Simulation summary

formula	case	functional	remark	result
bare Cu(110) surface	reaction BuSH → SBu* + H* (by S-H scission; BuSH = butanethiol), 1.08 nm² cell	r2SCAN+rVV10	not checked against measurements	E(adsorbed products) − E(separated reactants), with the surface annealed -2.27 eV
CHOH_ads → HCO_ads + H_ads on silicon-terminated TaSi₂(10-12)	-	RPBE//rev-vdW-DF2	not checked against measurements; the surface itself rearranges	energy of reaction with all species adsorbed separately -0.52 eV
reaction HCl* + O* → OH* + Cl* on Si-terminated C54-TiSi2(111)	-	RPBE//rev-vdW-DF2	not checked against measurements	energy of reaction with all species adsorbed separately -0.39 eV
conversion of the ring species cyclo[C(CHCH₂)CHCHCHCH]* to cyclo[C(CHCH)CHCHCHCH]* with release of H* onto Ru(10-11)	-	r2SCAN+rVV10//rev-vdW-DF2	not checked against measurements	energy of reaction with all species adsorbed separately -0.37 eV
amorphous WO3 with 4.1 OH per nm² (a model of tungsten's native oxide)	reaction O-H* + Ru(EtCp)(NC4H4) → O-Ru(EtCp)* + pyrrole (Ru(EtCp)(NC4H4) = (ethylcyclopentadienyl)(pyrrolyl)ruthenium), 1.46 nm² cell	rev-vdW-DF2//r2SCAN+rVV10	not checked against measurements; one patch of a glass that a learned potential made	reaction energy from the separated reactants to the adsorbed products -1.03 eV; ΔE_rxn (separated reactants → separated products) -0.22 eV; by-product desorption energy 0.81 eV
OH-terminated disordered RuO₂ layer on Ru(0001) at 3.8 OH/nm², modelling native ruthenium oxide	reaction O-H* + SiMe2(NMe2)2 → O-SiMe2(NMe2)* + HNMe2 (SiMe2(NMe2)2 = bis(dimethylamino)dimethylsilane), 1.57 nm² cell	optB88-vdW//r2SCAN+rVV10	not checked against measurements; its electronic state is in doubt; one patch of a glass that a learned potential made; the gaseous product is hardly bound there	reaction energy from the separated reactants to the adsorbed products -1.18 eV
a-SiO₂ with 4.1 Si-CH₃ groups/nm²	etch step (*O)3Si(CH3) + HF(g) + NH3(g) → (*O)2SiF(CH3) + *OH + NH3(g) (HF breaking the Si-O back bond, with NH3 as the proton's relay), at the Si that starts bonded to O at 1.62, O at 1.64, O at 1.67 and C at 1.85 Å, whose 1.62 Å bond breaks, 1.45 nm² cell	r2SCAN+rVV10	not checked against measurements; may include the release of crowding strain; one patch of a glass that a learned potential made; one site of one small amorphous model	ΔE (separated reactants → separated products) -0.21 eV; adsorbed product complex energy with respect to the isolated reactants -0.76 eV
amorphous Ta₂O₅ film surface with an areal OH density of 4.7/nm²	reaction [C2H3O2]* + HfCl4 → Cl* + [C2H3O2]HfCl3* at a full inhibitor layer of acetic acid (bound by AcOH + OH* → C2H3O2* + H2O; 3.9 per nm²), less one molecule per cell,, 1.27 nm² cell	r2SCAN+rVV10	not checked against measurements; in the adsorbed product the ligand only bridges to the surface; one patch of a glass that a learned potential made; the slab has a lower form	reaction energy from the separated reactants to the adsorbed products -2.06 eV
otherwise clean Si₀.₅Ge₀.₅(001)-(2×1) coherently strained to Si (−2.0% strain)	reaction H* + H* → H2(g) (recombinative desorption) at the two atoms of one dimer (Si-H and Ge-H), 2.36 nm² cell	HSE06-D3(BJ)//r2SCAN+rVV10	not checked against measurements; one random arrangement of the alloy; other bonds change too; the reference surface relaxed to a lower form; the surface rearranged as it relaxed	energy change of reaction, final state = separated products 1.62 eV; reaction energy with products still adsorbed 1.51 eV; product desorption energy 0.11 eV
bare TiN(100)	reaction Ru(EtCp)2 → C14H17Ru* + H* (by C-H scission, on the surface's metal atoms; Ru(EtCp)2 = bis(ethylcyclopentadienyl)ruthenium) at a full inhibitor layer of N,N-dimethylaniline (bound by PhNMe2 → C8H10N* + ½ H2; 2.2 per nm²), less one molecule per cell,, 1.78 nm² cell	rev-vdW-DF2//r2SCAN+rVV10	not checked against measurements; its electronic state is in doubt	reaction energy from the separated reactants to the adsorbed products 0.87 eV
the reaction RuH(PF3)4* → Ru(PF3)4* + H* on Al-terminated RuAl(100)	-	RPBE//rev-vdW-DF2	this method puts whole depositions too far uphill	energy of reaction with all species adsorbed separately -0.29 eV
H-covered Si(111) with one adatom bound to each topmost Si	etch step (*Si)GeH2Cl → *SiH + GeHCl(g) (GeHCl leaving), 1.15 nm² cell	RPBE//r2SCAN+rVV10	r2SCAN+rVV10 missed its lab check on desorption	reaction energy E_rxn with the separated products as the final state 0.90 eV
dissociation of Mo(NH₃)Cl₂* into MoCl₂* and NH₃* on Mo/N-terminated β-Mo₂N(001)	-	RPBE//rev-vdW-DF2	this method puts whole depositions too far uphill; the program warned about an electronic state	energy of reaction with all species adsorbed separately 0.10 eV
bare W(110)	reaction [C5H7O2]* + HfCp2Me2 → Me* + [C5H7O2]Hf(C5H5)2Me* (HfCp2Me2 = bis(cyclopentadienyl)dimethylhafnium) at a full inhibitor layer of acetylacetone (enol) (bound by Hacac → C5H7O2* + ½ H2; 2.7 per nm²), 1.48 nm² cell	rev-vdW-DF2//r2SCAN+rVV10	not checked against measurements	reaction energy from the separated reactants to the adsorbed products 0.24 eV
hydrogen transfer from adsorbed COH to the N-terminated ε-TaN(10-11) surface to form adsorbed CO	-	rev-vdW-DF2	not checked against measurements	energy of reaction with all species adsorbed separately -1.10 eV
elementary step cyclo[CH(SiCl₂)CHCHCHCH]_ads → Cp_ads + SiCl₂_ads at the nickel/silicon-terminated NiSi(111) surface	-	r2SCAN+rVV10//rev-vdW-DF2	not checked against measurements	energy of reaction with all species adsorbed separately -0.24 eV
AlN(0001), with NH2 on three in four of the top Al atoms and NH3 on the rest	reaction N-H* + Hf(MeCp)2Me(OMe) → N-Hf(MeCp)2Me* + MeOH (with that N pulled off the surface, so that the unit has no bond to the surface; Hf(MeCp)2Me(OMe) = methoxo(methyl)bis(methylcyclopentadienyl)hafnium), 1.00 nm² cell	optB88-vdW//r2SCAN+rVV10	not checked against measurements; a product has no bond to the surface, and might desorb; the polar slab has an unscreened field	reaction energy from the separated reactants to the adsorbed products 0.82 eV; ΔE_rxn (separated reactants → separated products) 1.40 eV; by-product desorption energy 0.58 eV
elementary step Co(acac)2* + O* → Co(CH₃C(O)CHC(CH₂)O)(acac)* + OH* over Co(0001)	acac: acetylacetonate	optB88-vdW//rev-vdW-DF2	this method puts whole depositions too far uphill	energy of reaction with all species adsorbed separately 0.00 eV
bond-breaking step that turns adsorbed HCN into adsorbed CH plus nitrogen adatom on Al/Sc-terminated Al₃Sc(111)	-	RPBE//rev-vdW-DF2	not checked against measurements	energy of reaction with all species adsorbed separately -0.47 eV
reaction NH* + O* → OH* + N* on Al-terminated γ-TiAl(110)	-	rev-vdW-DF2	not checked against measurements	energy of reaction with all species adsorbed separately 0.62 eV
the reaction SiI2CH3* → SiICH3* + I* on Si-terminated hexagonal MoSi2(10-11)	-	RPBE//rev-vdW-DF2	not checked against measurements; the surface itself rearranges	energy of reaction with all species adsorbed separately -0.74 eV
CH₃CH(CH₂)CH₃ ligand loss from adsorbed Al(CH₃CH(CH₂)CH₃)(acac) giving surface-bound Al(acac) and CH₃CH(CH₂)CH₃ species on IrAl(110) (Al/Ir-terminated)	acac: acetylacetonate	r2SCAN+rVV10//rev-vdW-DF2	this method puts whole depositions too far uphill	energy of reaction with all species adsorbed separately 0.20 eV
bond-breaking step that turns adsorbed CH₃CH₂CH₂CH₂ into adsorbed CH₃CH₂CH₂CH plus hydrogen adatom on Al/Ni-terminated NiAl(110)	-	RPBE//rev-vdW-DF2	not checked against measurements	energy of reaction with all species adsorbed separately 0.41 eV
fluorinated β-Ga₂O₃ (010) surface with an F coverage of 11.6 nm⁻²	ligand transfer F* + Al(CH3)3 → CH3* + AlF(CH3)2, which hands CH3 to a top Ga atom (originally bonded to 3 F and 2 O; already with 2 CH3 in place of as many F; already 2.8 Å from its original site), 1.37 nm² cell	RPBE//r2SCAN+rVV10	not checked against measurements; a surface atom is also pulled from its site; the surface is metastable, as it has a lower form	final-state energy before desorption, relative to the separated reactants 0.27 eV
bond scission of adsorbed RhH(CO)₂ that gives Rh(CO)₂* and H* on rhodium (111)	-	RPBE//rev-vdW-DF2	this method puts whole depositions too far uphill	energy of reaction with all species adsorbed separately -0.12 eV
the reaction AlCl* → Al* + Cl* on Al/Co-terminated CoAl(110)	-	rev-vdW-DF2	this method puts whole depositions too far uphill	energy of reaction with all species adsorbed separately 0.50 eV
otherwise clean Ge(001)-2×1 with one As atom as the first atom's dimer partner	reaction Cl* + H* → HCl(g) (recombinative desorption) at neighbouring atoms of two dimers in one row (Ge-Cl and Ge-H), 2.56 nm² cell	r2SCAN+rVV10	not checked against measurements	energy change of reaction, final state = separated products 2.05 eV
amorphous InGaZnO4 with 6.9 OH per nm²	etch step HBr(g) → Br (on 1 Ga) + H (on 1 O) (HBr splitting its H-Br bond, starting over Zn and O), 1.16 nm² cell	RPBE//r2SCAN+rVV10	not checked against measurements; one patch of a glass that a learned potential made; the surface is metastable, as it has a lower form	product energy with respect to the separated reactants -0.46 eV
CH₂OH* dissociation to CHOH* + H* on Si-terminated IrSi(011) (cell axes ordered b < a < c)	-	RPBE//rev-vdW-DF2	not checked against measurements	energy of reaction with all species adsorbed separately 0.17 eV
otherwise clean Ge(001)-2×1	reaction Cl* + H* → HCl(g) (recombinative desorption) at neighbouring atoms of two dimers in one row (Ge-Cl and Sn-H), 2.56 nm² cell	HSE06-D3(BJ)//r2SCAN+rVV10	not checked against measurements	energy change of reaction, final state = separated products 1.32 eV; reaction energy with products still adsorbed 0.95 eV; product desorption energy 0.37 eV
bond scission of adsorbed SiH₃ that gives SiH₂* and H* on molybdenum (110)	-	optB88-vdW//rev-vdW-DF2	not checked against measurements	energy of reaction with all species adsorbed separately -0.39 eV
bond-breaking step that turns adsorbed OSiO into adsorbed SiO plus oxygen adatom on Co/Si-terminated CoSi(100)	-	r2SCAN+rVV10//rev-vdW-DF2	not checked against measurements; the slab's lower magnetic state isn't used	energy of reaction with all species adsorbed separately 0.63 eV